Crystal, Space group, System, Method, Result
TiMoPt4Ag2, P-4m2, -, EAM (force field), G_Hill 43.85 GPa; Young's modulus (Voigt–Reuss–Hill average) 122.0 GPa; elastic stiffness c11 217.9 GPa; elastic stiffness c12 167.1 GPa; elastic stiffness c13 170.3 GPa; elastic stiffness c33 222.8 GPa
CdBe3S3Se, Pmm2, -, PBEsol, G_Hill 42.51 GPa; Young's modulus (Voigt–Reuss–Hill average) 108.7 GPa; Poisson's ratio (Hill) 0.279; longitudinal acoustic velocity (polycrystalline average) 6.033 km/s; isotropic aggregate VS 3.342 km/s
MgZn5S6, C222, on the lattice of MgCd5S6, PET-MAD-S 1.6 (machine-learned potential), G_Hill 25.17 GPa; Young's modulus (Voigt–Reuss–Hill average) 56.64 GPa; Poisson's ratio (Hill) 0.125; longitudinal acoustic velocity (polycrystalline average) 4.408 km/s; isotropic aggregate VS 2.885 km/s; elastic Debye temperature θD 322.4 K
Au4AgGa, Cmmm, -, MACE-MPA-0 (machine-learned potential), G_Hill 12.59 GPa; Young's modulus (Voigt–Reuss–Hill average) 36.34 GPa; Poisson's ratio (Hill) 0.444; longitudinal acoustic velocity (polycrystalline average) 2.873 km/s; isotropic aggregate VS 0.915 km/s; elastic Debye temperature θD 118.8 K